clean Si(111)(2×2), adatom–rest-atom model, surface Si atom (bonded to H and 3 Si; 1.3 Å below the adsorbate-free surface's top heavy atom) beside reacted acetylacetone (enol) (split into C5H7O2 (on Si) and H (on Si)), coverage 0.65 per nm² | HSE06 ΔSCF on r2SCAN+rVV10 geometries (remark: the real surface's full reconstruction is left out; other products may be lower) | Si 2p3/2 core-level binding energy (CLBE, from the surface's pre-adsorption vacuum level, aligned to one measured peak) 104.12 eV | EB(Si 2p3/2) − EB(substrate Si 2p3/2) 0.02 eV